First-principles data

Formula	Symmetry	Functional	D(E) averaged from about 0.2 eV below to about 0.2 eV above EF [states/eV per atom]	Spin polarisation of the electronic states near the Fermi level [%]	Largest on-site spin moment [Bohr magnetons]
Co5Cu4	No. 139	r2SCAN	0.615	-58.18	1.922